ωB97X-D3(BJ) run on transition state of the gas-phase reaction Mo(cyclo[CH2CHCHCHCHCHCH])(CO)2 + SiH3NHSiH3 → MoH(cyclo[CH2CHCHCHCHCHCH])(N(SiH3)2)(CO)2, singlet path; second reactant: a molecular model of an imide bridge; surface modeled: silicon nitride finished: r(H–N) for the bond being broken = 1.59 Å, Mayer bond order of the breaking H–N bond = 0.14, bond-forming Mo···H distance = 1.67 Å, Mayer bond order of the developing molybdenum–hydrogen bond = 0.63, bond-forming Mo···N distance = 2.23 Å, Mayer bond order of the developing molybdenum–nitrogen bond = 0.44
ωB97X-D3(BJ) run on reactant complex of the gas-phase reaction Si(CH3)3(NHSi(CH3)3) + Si(NH2)4 → Si(CH3)3(NHSi(NH2)3) + Si(CH3)3(NH2), singlet; second reactant: a molecular model of an amino group; surface modeled: silicon nitride finished: H-N bond distance (bond that forms during the reaction) = 2.35 Å, Mayer bond index of the H-N bond that the reaction creates = 0.04